## ReTe₂ [P6̄m2]
HSE06 hybrid DFT results
remark: doubtful: it includes the strain energy of another functional's geometry
formation energy: 0.13 eV per atom

## W₄SiC [P4/mcc]
DFT (PBEsol) results
formation energy: 0.07 eV per atom